First-principles data

1. ZrSi3Ge4 (P3m1): GGA-PBE volume 23.7 Å³/atom
2. cubic ordered In0.5Al0.5As (F-43m): PET-OMAD-S (machine-learned potential) volume 25.5 Å³/atom